r2SCAN+rVV10 predicts that butylsilane adsorbed on a-Al2O3 slab with 7.2 surface OH per nm² (in-plane cell area 1.11 nm²) (remark: includes a surface proton's move; one patch of a glass that a learned potential made; the slab has a lower form) has a shortest distance from the molecule's H to the surface's Al of 2.62 Å and a net Bader charge of the adsorbed molecule of 0.01 e.